Calculated properties

ScTiCu₂ [No. 51] / DFT (PBEsol) / N(E) within ~0.2 eV of EF 0.995 states/eV per atom / spin polarization near the Fermi level 16.79 % / maximum spin magnetic moment on a single atom 0.225 μB
CaZrPt₂ [No. 123] / HSE06 hybrid DFT (remark: doubtful) / N(E) within ~0.2 eV of EF 0.448 states/eV per atom / ⟨vF⟩ 6.139 10⁵ m/s
Zr₂WS₂Se₄ [No. 156] / rVV10 / N(E) within ~0.2 eV of EF 0.290 states/eV per atom / Voigt–Reuss–Hill shear modulus 25.53 GPa / modulus of elasticity (Hill average) 62.84 GPa / c11 113.6 GPa / c12 24.57 GPa / c13 13.69 GPa
V₅Si [No. 166], lattice parameters set to Ti₅Si values / HISS (remark: doubtful: a control may not isolate what it is meant to, or may not be quite as described) / N(E) within ~0.2 eV of EF 1.137 states/eV per atom
MnGa [No. 198] / DFT-LDA / N(E) within ~0.2 eV of EF 0.877 states/eV per atom / spin polarization near the Fermi level -51.42 % / maximum spin magnetic moment on a single atom 3.109 μB
TiMoS₃Se [No. 8], lattice parameters set to TiZrS₃Se values / MN15-L / N(E) within ~0.2 eV of EF 0.286 states/eV per atom / spin polarization near the Fermi level 99.56 % / maximum spin magnetic moment on a single atom 2.070 μB
Ti₂TaNbGe₂ [No. 115], lattice parameters set to Sc₂TaNbGe₂ values / HSE06 hybrid DFT / N(E) within ~0.2 eV of EF 0.552 states/eV per atom
Ti3VC3N [Amm2] / r²SCAN+D3(BJ)-ATM+SOC / N(E) within ~0.2 eV of EF 0.359 states/eV per atom